Relaxed structures from a DFT study of the reaction Ru(PhEt)(chd)* → Ru(PhEt)* + chd* on Ru(10-15) precovered with 5.9 NH per nm²

They can include metastable forms and reference structures, such as a clean host or a free molecule. Learned potentials proposed many of the starting structures, and made any amorphous part.

A slab (H10N10Ru100), relaxed in rev-vdW-DF2 with the first 50 atoms held:
120
Lattice="14.2115 0 0 -6.4626 11.9131 0 0 0 25" pbc="T T F"
Ru 7.378 0.919 6
Ru 6.086 3.301 6
Ru 4.793 5.684 6
Ru 3.501 8.067 6
Ru 2.208 10.449 6
Ru 0.273 0.148 6.134
Ru -1.02 2.53 6.134
Ru -2.312 4.913 6.134
Ru -3.605 7.296 6.134
Ru -4.897 9.678 6.134
Ru 4.793 1.058 6.803
Ru 3.501 3.441 6.803
Ru 2.208 5.824 6.803
Ru 0.916 8.206 6.803
Ru -0.377 10.589 6.803
Ru 11.899 0.287 6.937
Ru 10.607 2.67 6.937
Ru 9.314 5.053 6.937
Ru 8.022 7.435 6.937
Ru 6.729 9.818 6.937
Ru 2.208 1.198 7.607
Ru 0.916 3.581 7.607
Ru -0.377 5.963 7.607
Ru -1.669 8.346 7.607
Ru -2.962 10.729 7.607
Ru 9.314 0.427 7.741
Ru 8.022 2.81 7.741
Ru 6.729 5.192 7.741
Ru 5.437 7.575 7.741
Ru 4.144 9.957 7.741
Ru -0.377 1.338 8.411
Ru -1.669 3.72 8.411
Ru -2.962 6.103 8.411
Ru -4.254 8.485 8.411
Ru -5.547 10.868 8.411
Ru 6.729 0.567 8.544
Ru 5.437 2.949 8.544
Ru 4.144 5.332 8.544
Ru 2.852 7.714 8.544
Ru 1.559 10.097 8.544
Ru 11.25 1.477 9.214
Ru 9.957 3.86 9.214
Ru 8.665 6.242 9.214
Ru 7.372 8.625 9.214
Ru 6.08 11.008 9.214
Ru 4.144 0.706 9.348
Ru 2.852 3.089 9.348
Ru 1.559 5.471 9.348
Ru 0.267 7.854 9.348
Ru -1.026 10.237 9.348
Ru 8.672 1.606 10.011
Ru 7.394 4.011 10.043
Ru 6.078 6.387 10.012
Ru 4.81 8.774 10.039
Ru 3.5 11.161 10.006
Ru 1.567 0.858 10.128
Ru -1.015 5.601 10.123
Ru -2.312 8.002 10.104
Ru -3.602 10.372 10.113
Ru 0.25 3.223 10.157
Ru 6.079 1.739 10.783
Ru 4.772 4.142 10.789
Ru 3.496 6.499 10.781
Ru 2.2 8.908 10.802
Ru 0.912 11.293 10.78
Ru 13.191 0.979 10.931
Ru 11.888 3.364 10.927
Ru 10.584 5.746 10.925
Ru 9.333 8.148 10.944
Ru 7.995 10.5 10.93
Ru 3.472 1.878 11.622
Ru 2.189 4.215 11.573
Ru 0.868 6.652 11.639
Ru -0.423 9.016 11.605
Ru -1.741 11.42 11.608
Ru 9.285 3.554 11.831
Ru 8.042 5.856 11.825
Ru 6.703 8.303 11.839
Ru 5.452 10.619 11.843
Ru 10.632 1.144 11.87
Ru -1.732 6.862 12.311
Ru -2.923 9.213 12.319
Ru -4.244 11.526 12.322
Ru 1.026 2.056 12.383
Ru 6.582 3.566 12.489
Ru -0.289 4.502 12.486
Ru 4.045 8.286 12.548
Ru 7.832 1.218 12.587
Ru 5.299 5.914 12.582
Ru 2.711 10.752 12.653
Ru 10.062 6.994 13.106
Ru 8.779 9.393 13.105
Ru 5.426 1.398 13.233
N 9.468 2.118 13.205
Ru 12.7 2.263 13.21
Ru 4.14 3.765 13.237
Ru 11.289 4.629 13.175
N 6.924 6.823 13.188
Ru 0.236 10.901 13.236
N 4.394 11.595 13.227
Ru 7.472 11.693 13.195
Ru 2.831 6.168 13.252
N 9.296 5.073 13.431
Ru 1.648 8.599 13.371
N 6.743 9.785 13.427
N 0.816 5.833 13.563
N 0.134 1.486 14.098
H 9.75 2.303 14.177
N -1.324 4.018 14.159
H 7.244 6.993 14.151
H 4.707 11.745 14.195
H 8.78 4.777 14.271
H 0.296 6.31 14.319
H 6.213 9.519 14.268
N 3.218 7.806 14.379
N 1.744 10.335 14.407
H 0.578 1.692 15.001
H -0.93 4.254 15.078
H 3.528 8.009 15.334
H 2.081 10.498 15.362
